Formula  System  Theory  Remark  Result
unsupported 6-cation-layer (100) slab cleaved from ferroelectric o-HfO2 (Pca21)  polar axis [001], HF-covered surfaces (1 HF/25 Å² each)  r²SCAN+rVV10  not checked against measurements; sensitive to the arrangement of H; the k-mesh can miss a band edge  bulk-referenced electron affinity (average of the two surfaces) 3.09 eV
a free-standing (010) film of 4 cation layers cut from antipolar orthorhombic (Pbca) ZrO2  indexed on a 10.1 × 5.3 × 5.1 Å cell, bare  r²SCAN+rVV10  not checked against measurements; the k-mesh can miss a band edge  bulk-referenced electron affinity (average of the two surfaces) 4.52 eV
free-standing (0001) film of 9 cation layers cut from layered hexagonal (P63/mmc) AlN  hkl relative to a 3.3 Å × 3.3 Å × 4.1 Å cell, unpassivated  r²SCAN+rVV10  not checked against measurements; the k-mesh can miss a band edge  bulk-referenced electron affinity (average of the two surfaces) 0.98 eV
unsupported 4-cation-layer (100) slab cleaved from ferroelectric o-Hf0.5Zr0.5O2 (Pca21)  both faces modified, each with 2 × (2 F replacing one O) per 26 Å² cell, Hf and Zr occupying alternate planes, polar along c  one-shot HSE06 on r²SCAN+rVV10 orbitals and geometries  not checked against measurements; the k-mesh can miss a band edge  bulk-referenced electron affinity (positive polarization face) 4.45 eV; EA (bulk band edge, negative polar face) 4.48 eV